First-principles data

crystal & symmetry & system & theory & result \\
\hline
MoSeTe & - & sheet, +3% uniaxial strain along a shortest lattice vector, other dimensions held & PBE & energy relative to the unstrained structure 7.943 meV/atom; uniaxial stress (tension positive) 2.519 N/m \\
tetragonal SrCaRu$_2$O$_6$ & I$\bar{4}$2m & uniaxial [100] strain of +2% & SevenNet-0 (machine-learned potential) & energy relative to the unstrained structure 1.585 meV/atom; axial stress under uniaxial loading (tensile positive) 2.077 GPa \\